| Compound | Space group | Case | Functional | Remark | Result |
|---|---|---|---|---|---|
| FrRb2I3 (francium rubidium iodide) | P-3m1 | - | GGA-PBEsol | - | highest phonon frequency at q = 0 for the cell used in the calculation 87.51 cm⁻¹ |
| MoSi2C3 | P3m1 | - | OFR2 | - | ΔH_f 0.1 eV per atom |
| Ir5In intermetallic | P-62m | at the lattice parameters of Pt5In | optB86b-vdW | - | density of states N(E) averaged over approximately E_F ± 0.2 eV 1.007 states/eV per atom |
| LaPd4Al3 intermetallic | R-3m | - | GGA-PBEsol | - | lowest ω_opt(Γ) (< 0 if imaginary) 76.31 cm⁻¹ |
| WCu2 intermetallic | P6/mmm | - | r²SCAN | - | density of states N(E) averaged over approximately E_F ± 0.2 eV 0.866 states/eV per atom; average Fermi velocity 2.852 10⁵ m/s; orientationally averaged unscreened plasma frequency 4.583 eV; Drude plasma frequency for light polarized in the basal plane 3.673 eV; intraband plasma frequency ω_p (E ∥ c) 6.003 eV; directionally averaged resistivity–mean free path product 10.49 10⁻¹⁶ Ω m² |
| LiYTe2 (lithium yttrium telluride) | I41/amd | - | HSEsol+SOC | - | theoretical direct band gap 1.097 eV; directional harmonic mean hole mass ⟨1/m_h*⟩⁻¹ 0.257 m0; Voigt–Reuss–Hill shear modulus 26.57 GPa; E_VRH 65.70 GPa; elastic constant C11 113.8 GPa; elastic constant C12 20.19 GPa |
| Cd2HgSeTe2 | Imm2 | - | HSE | - | theoretical band gap 0.8 eV |
| Ag2CaSnSe4 (silver calcium tin selenide) | I-42m | - | r2SCAN+rVV10 | doubtful | directional harmonic mean hole mass ⟨1/m_h*⟩⁻¹ 0.637 m0 |
| ZnSn2 intermetallic | Fm-3m | - | HSE | without LO-TO splitting | highest phonon wavenumber at q = 0 (without LO–TO splitting) 118 cm⁻¹ |
| MgScHf intermetallic | I4mm | - | r²SCAN | - | intrinsic resistivity at 300 K 30 μΩ cm |
| Mo2N (molybdenum nitride) | Pnnm | - | r²SCAN | - | electron-phonon coupling constant λ 0.967; electron mean free path (EMFP) at 300 K 2.387 nm |
| LaCuSi2 (lanthanum copper silicide) | R-3m | - | GGA-PBEsol | without LO-TO splitting | highest phonon wavenumber at q = 0 (without LO–TO splitting) 294 cm⁻¹ |
| CaAuSi (calcium gold silicide) | P4/nmm | - | GGA-PBEsol | without LO-TO splitting | highest phonon wavenumber at q = 0 (without LO–TO splitting) 268 cm⁻¹ |
| Cu2HgSnSe3Te | Cm | (010) in-plane biaxial strain of -0.5% | r²SCAN | - | theoretical band gap 0.0 eV |
| HfVZn intermetallic | P4/nmm | - | WC | doubtful: it includes the strain energy of another functional's geometry | ΔH_f 0.0 eV per atom |
| MgMo2Si2 | P4/mbm | - | optB88-vdW | - | ΔH_f -0.2 eV per atom |
| KRhS2 | P-3m1 | - | GGA-PBEsol | without LO-TO splitting | highest phonon wavenumber at q = 0 (without LO–TO splitting) 325 cm⁻¹ |
| Li2GeI4 | C2/m | - | PBEsol+D3 | doubtful | directional harmonic mean hole mass ⟨1/m_h*⟩⁻¹ 0.710 m0 |
| BaSr | Pm-3m | - | MS-PBEl | - | density of states N(E) averaged over approximately E_F ± 0.2 eV 1.607 states/eV per atom; average Fermi velocity 2.419 10⁵ m/s |
| Zr5Ir intermetallic | Cmmm | - | PET-OMat-S (machine-learned potential) | - | lowest ω_opt(Γ) (< 0 if imaginary) 76.96 cm⁻¹ |
| CdNi2Si2 (cadmium nickel silicide) | I4/mmm | - | r²SCAN | - | c-axis resistivity scaling figure of merit (ρ_0λ) 10.61 10⁻¹⁶ Ω m² |
| La5YAu4Cd2 | I4mm | - | r2SCAN+SOC | - | volume per atom 27 A^3/atom |
| Ta2W3Mo | Amm2 | - | GGA-PBEsol | - | ΔH_f -0.1 eV per atom |
| Cr6AlGaN2 (chromium aluminum gallium nitride) | Fm-3m | - | r²SCAN | without LO-TO splitting | highest phonon wavenumber at q = 0 (without LO–TO splitting) 725 cm⁻¹ |